Computed values

rSCAN predicts that hexagonal diamond tin(0001) (P6_3/mmc, hexagonal) (3.8 Å film, hydrogen-capped) has an ionization potential of 5.09 eV.
DFT (PBEsol) gives Ag substituting for Cu in Cu (Fm-3m) (1 in 27) a lattice parameter along the a axis of 3.589 Å, a mean dopant–neighbour distance over the 12 closest atoms of 2.579 Å and a volume change per atom of 1.858 %.
DFT (PBEsol) gives CaMg3CdO5 (Imm2) a V/N of 11.1 Å^3/atom.
vdW-DF predicts that MoVS4 (P-6m2, hexagonal) has a density of electronic states g(E) within roughly 0.4 eV on either side of the Fermi level of 0.289 states/eV per atom, a spin polarization near E_F of -19.22 % and a maximum local spin moment of 0.673 Bohr magnetons.